PBE run on Cd2O6SnTi (R3, rhombohedral) finished: harmonic mean of the directional hole effective masses = 1.273 m_e
PBE+D2 run on rocksalt ClLi (Fm-3m, cubic), +1.6% (110) biaxial strain (remark: doubtful) finished: harmonic mean of the directional hole effective masses = 1.142 m_e